First-principles data

Formula & Case & Functional & Remark & Formation energy (against SiH4(g), HCl(g) and H2(g)) [eV] & Change in adsorption energy from the clean surface (positive if weaker) [eV] \\
\hline
SiCl adsorbed on Ru/Si-terminated CsCl-type RuSi(110) precovered with 14.4 Si per nm² & 0.97 nm² cell & RPBE//rev-vdW-DF2 & the same calculation in rev-vdW-DF2 missed its lab check on clean surfaces; the surface itself rearranges; an adsorbed state may be short-lived & -0.60 & 0.45 \\